## Cu3Hg2Be2Ga3Te10 (C2, no. 5), hydrogen interstitial (H_{i})
r²SCAN+rVV10, against HSE06's band edges results
donor transition level below the conduction band minimum: 0.84 eV
acceptor CTL w.r.t. VBM: 0.52 eV
deepest defect level measured from the nearest band edge: 0.52 eV
formation energy of interstitial H⁺ with the Fermi level at the valence band maximum: 1.37 eV

## Li2Ga2TiGeO8 (R3, no. 146), hydrogen interstitial (H_{i})
r²SCAN, against HSE06's band edges results
donor transition level below the conduction band minimum: 1.23 eV
acceptor CTL w.r.t. VBM: 4.38 eV
deepest defect level measured from the nearest band edge: 1.23 eV
E_f(H_i⁺) at the VBM referenced to H2(g): -2.38 eV